First-principles data

We ran DFT-r2SCAN on the 197Au Mössbauer resonance in Au1 Pd14 Zn1 (space group Amm2, orthorhombic) and found that its nuclear quadrupole splitting of Au is 0.90 mm/s, its Vzz at the Au nucleus is 8.42 ×10²¹ V/m² and its EFG asymmetry parameter η at the Au site is 0.25.